Within ωB97X-D3(BJ), gaseous TaO2H⁺ (doublet, rearranged, cation of: hydridodioxotantalum) is found to have a Hirshfeld charge q(Ta) of 1.25 e, a least positive oxygen partial atomic charge (Hirshfeld) of -0.27 e, a highest net charge on an individual oxygen atom from Hirshfeld population analysis of -0.24 e, a Hirshfeld charge q(H) of 0.26 e, a Hirshfeld spin density on Ta of 1.01 and a lowest Hirshfeld spin population on a single O atom of -0.01.
The B-O pair (B_C–O_i) in 4H-carborundum in P6_3mc (4H polytype, charge +2, spin 1/2, on the quasi-cubic site of C, about Cs symmetry, nucleus: C with 4 Si at 1.84 to 1.90 Å, 2.81 Å from the atom with the most spin, mean of 2 alike) was studied in r²SCAN on HSE06 geometries (remark: in a test radical the isotropic part was over 25% off the all-electron value), where its ¹³C Fermi contact term a equals 12.5 MHz and its axial component b of the carbon-13 hyperfine tensor (A∥ = a + 2b) equals 5.41 MHz.
polar orthorhombic (Pca21) Hf0.5Zr0.5O2 with Ti on 12.5% of the cation sites (stress-free, one quasi-random Hf14Zr14Ti4O64 cell) was studied in r²SCAN+rVV10, where its cell volume normalised by the number of cation sites equals 32.93 Å³ and its mean polar off-site displacement of the anion sublattice from fluorite equals 0.276 Å.
Au in an interstitial position (Au_i) in baddeleyite-type hafnium(IV) oxide (net spin 0 μB at charge +1 and 1 μB at charge 0) was studied in HISS (remark: one charge is never the lowest (negative U); the host also self-traps holes; such barriers missed their lab check, and real ones can be far lower), where its Marcus hole-capture barrier, q = 0 equals 2.47 eV.
An O atom (bonded to 2 In, 1 Ga and 1 Zn; 3.32 Å from the defect) at an O vacancy holding one H (charge +1; as H on metal; the missing O was bonded to 1 In, 1 Ga and 1 Zn; nearest metals Ga at 2.0 Å, Zn at 2.3 Å, In at 2.7 Å, Zn at 3.3 Å and Zn at 3.5 Å) in amorphous phase of In-Ga-Zn-O with 1:3:6 cation stoichiometry was studied in HSE06 on r²SCAN geometries (remark: such values missed their lab check; a learned potential made the glass; includes a lasting rearrangement of the glass), where its C_Q (e²qQ/h) of ¹⁷O equals 4.63 MHz.
An O atom (bonded to 1 Ga and 3 Zn at 1.89 to 2.03 Å) in a-InGaZnO4 (cooling rate 3 K/ps) (defect-free, quenched sample 4) was studied in LAK on r²SCAN geometries (remark: such values missed their lab check; a learned potential made the glass), where its C_Q (e²qQ/h) of ¹⁷O equals 1.77 MHz.
Within HSE06 (partly with r²SCAN force constants) + T-matrix and Boltzmann transport, Ni in an interstitial position (Ni_i) in α-aluminum(III) oxide in R-3c (charge +2, 2 unpaired electrons, no free-carrier scattering, 1e20 defects/cm³, averaged over directions) (remark: the same calculation in r2SCAN missed its lab check on dopants that give free carriers; the defect's scattering is probably a little low; leaves out scattering by the defect's spin or reorientation) is found to have a drop in κ_lat at T = 300 K of 22 % and an extra thermal resistivity at T = 300 K of 7.5 m K/kW.
Within r²SCAN+rVV10//rev-vdW-DF2, the TiBr4* + AlI2* ⟶ AlBrI2* + TiBr3* step at the Al-terminated γ-TiAl (110) slab (remark: the same calculation in rev-vdW-DF2 missed its lab check; the energy of spin polarization is rev-vdW-DF2's; the slab's lower magnetic state isn't used; further bonds break past the saddle) is found to have an E_act vs. separately adsorbed reactants of 0.32 eV.
SiHCl on Ru(0001) was studied in rev-vdW-DF2 (remark: some starts fell apart, so it may be short-lived), where its shortest adsorbate-to-substrate Si–Ru bond distance equals 2.37 Å, its shortest adsorbate-to-substrate H–Ru bond distance equals 1.68 Å, its r(Si–H) within the adsorbate equals 1.89 Å and its r(Si–Cl) within the adsorbate equals 2.06 Å.
Within PW6B95-D3(BJ)//ωB97X-D3(BJ), the gas-phase abstraction Ru(EtCp)(dmpd) + OH → Ru(cyclo[C(CHCH3)CHCHCHCH])(dmpd) + H2O (dmpd: 2,4-dimethylpentadienyl) (remark: the same calculation in ωB97M-V missed its lab check on transition metals' reaction enthalpies) is found to have a H(products) − H(reactants) at 298 K of -118.7 kJ/mol.
Within TASK on r²SCAN geometries, Si3Ge:Ga (P-4m2, 12.5% of Ge sites, [Ga] = 1.5×10²¹ cm⁻³) (ordered alloy, periodic array of neutral dopants, at the undoped r2SCAN lattice, no spin-orbit coupling) (remark: not checked against measurements) is found to have a band velocity at EF normalised to the undoped value after correction for band folding by the dopant array of 1, a spectral weight of the band crossing EF after unfolding of 85 %, a projection of the band onto Ga atoms at the Fermi surface of 9.2 % and a pre-doping band weight on the replaced atom at EF of 4.3 %.
Within binary-encounter-Bethe (BEB) theory on Hartree-Fock orbitals with an ωB97M-V threshold, gaseous Zn(OiPr)2 (name: diisopropoxozinc) (remark: not checked against measurements) is found to have a maximum total electron-impact ionization cross section of 21.1 Å² and an electron energy E_max at peak ionization cross section of 84 eV.
wz-GaN with a cation-site La concentration of 16.7% ((0001) film at -1% biaxial strain, one quasi-random Ga40La8N48 cell, uniform polarization reversal through the layered hexagonal structure) was studied in HSE06 on r²SCAN+rVV10 geometries (remark: not checked against measurements), where its ferroelectric switching energy barrier equals 458.4 meV per formula unit.
Within r²SCAN ΔSCF, an O atom (of a hydroxyl; neighbours In at 2.26 Å (which has 6 O), In at 2.32 Å (5 O), In at 2.41 Å (6 O); H at 0.990 Å; 0.99 Å from the defect) at interstitial H (charge +1; as a hydroxyl; nearest metals In at 2.6 Å, In at 2.7 Å, In at 2.9 Å, In at 3.0 Å and In at 3.2 Å) in amorphous In-Zn-O with In:Zn = 5:1 (remark: a learned potential made the glass; without the cell's charged background, about 0.2 eV higher per unit of positive charge) is found to have an O 1s binding energy relative to the average for oxygen in the defect-free film of 1.57 eV.
gaseous Sc(OMe)3 was studied in PBE0-D3(BJ), where its d_Sc-O (central atom-ligand bond) equals 1.870 Å, its IAO partial charge of the central Sc atom equals 1.43 e and its q(Sc) of the central atom from Bader analysis equals 2.10 e.
ZnMe2 adsorbed on bare Si(100), with buckled dimers (p(2×2)) (coverage 0.85 per nm², reacted: split into ZnCH3 (on Si) and CH3 (on Si), 1 Zn-C bond opened) was studied in RPBE-D3//r²SCAN+rVV10 (remark: the same calculation in r2SCAN+rVV10 missed its lab check), where its reactive adsorption energy from the gas (negative if exothermic) equals -2.44 eV.
The step running along the [010] direction on the (100) facet of copper (Cu) in Fm-3m (unreconstructed, one layer high, from the vicinal (301) surface with terraces 5.3 Å wide) was studied in RPBE on rescaled PBEsol geometries (remark: such dipoles came out smaller than the few measured ones), where its step dipole per period along the edge (positive values lower the work function) equals 0.073 D.
Within ωB97M-V//ωB97X-D3(BJ), the H-loss channel forming CHI⁻ in DEA to gaseous CH2I (remark: not checked against measurements) is found to have a thermochemical threshold at 0 K of 2.72 eV.
Within PBE0-D3(BJ)//ωB97X-D3(BJ), electron-impact dissociative attachment of CHFClI gas forming CHFCl and I⁻ (remark: not checked against measurements) is found to have a thermochemical threshold at 0 K of -0.95 eV.
One Ar atom in amorphous Si36F8O68 representing fluorosilicate glass (SiOF) with 7 at.% F (at one cell's lowest site, centred 3.44 Å from the nearest atom of the undisturbed glass, closest contact Ar to O 3.45 Å) was studied in r²SCAN+rVV10 (remark: not checked against measurements; the glass is a bond-switching model), where its insertion energy (from the gas phase, negative when bound) equals -0.24 eV and its zero-point energy correction to the solution energy equals 0.01 eV.
CClBr⁻ formation by gas-phase elimination of atomic Br from CClBr2⁻ was studied in ωB97M-V//ωB97X-D3(BJ) (remark: not checked against measurements), where its energy change on dissociation at 0 K equals 2.66 eV.
Within r²SCAN ΔSCF on r²SCAN+rVV10 geometries, an O atom (in C5H9O2; bonded to C; accepting an H bond from O) of reacted tBuCOOH (split into C5H9O2 (on Si) and H (on O)) on dried amorphous SiO2, with strained, exposed Si and 1.4 free OH per nm² (coverage 0.69 per nm²) (remark: its lab check passed, but had no case like this; one small patch, and a learned potential made the glass; the surface is metastable, as it has a lower form; other products may be lower) is found to have an O 1s binding energy (referenced to the vacuum level of the adsorbate-free surface, calibrated to one measured line) of 538.03 eV, a ΔEB(O 1s) relative to the substrate line of -0.14 eV, an initial-state contribution to the O 1s core-level shift relative to the substrate peak of -0.01 eV and a final-state contribution to the O 1s core-level shift relative to the substrate peak of -0.13 eV.
Within ωB97M-V//ωB97X-D3(BJ), gaseous ZnEt2(OH2) (name: aquadiethylzinc) is found to have a C 2p character of the vertically ionized orbital of 79 %, a H 1s character of the vertically ionized orbital of 10 %, a C 2s character of the vertically ionized orbital of 6 %, a weight of the vertical-ionisation hole orbital outside the span of the occupied free-atom shells of 5 % and an RMS radius of the orbital vacated by vertical ionization of 2.3 Å.
Within r²SCAN+rVV10, a (11-20)-cut slab of B4 (wurtzite, P63mc) GaN with 10 cationic layers and vacuum on both sides (with 4 H2O taken up on each face per 29 Å² cell) (remark: not checked against measurements; some molecules are loosely bound and turn easily; sensitive to the arrangement of H; the k-mesh can miss a band edge) is found to have a VBM depth below the mean vacuum level of the two faces of 5.55 eV, a mean of the top- and bottom-surface EAs of 2.90 eV and a computed band gap Eg (counting any surface states) of 2.66 eV.